Simulation summary

With PET-MAD-S 1.6 (machine-learned potential), we obtain for CaLaNS in R3m a C44 of 51.81 GPa, a νH of 0.257, a longitudinal wave speed cL in a polycrystal of 5.531 km/s, a vt (polycrystal) of 3.163 km/s and a Debye temperature from elastic constants of 382.0 K.
With PBEsol, we obtain for MnCo7 in Fm-3m a C44 of 164.2 GPa, a maximum site-projected spin moment of 1.848 μ_B, a νH of 0.253, a longitudinal wave speed cL in a polycrystal of 6.087 km/s, a vt (polycrystal) of 3.500 km/s and a Debye temperature from elastic constants of 530.1 K.